When AgCuGa2O4 (space group P-6m2, #187) is calculated with r²SCAN, the C11 is 260 GPa, the C12 is 93.4 GPa, the C13 is 91.8 GPa, the C33 is 479 GPa and the C44 is 18.8 GPa.
When Pb3Bi2O8 (space group C2/m) is calculated with r²SCAN, the effective mass of holes in the [10−1] direction is 1.7 m₀, the valence-band hole effective mass at an angle of 21° to the reciprocal axis c* is 2.3 m₀ and the mh* along b is 5.1 m₀.
When Hf4CoC2 (space group Cmcm, #63) is calculated with r²SCAN, the Bader volume averaged over Hf sites is 13.8 Å^3, the Bader volume averaged over Co sites is 21.4 Å^3 and the Bader volume averaged over C sites is 14.3 Å^3.
We ran r²SCAN on GaMo4Te4Se4 (space group F-43m, #216) and found that its site-projected magnetic moment of Mo is 0.19 μB.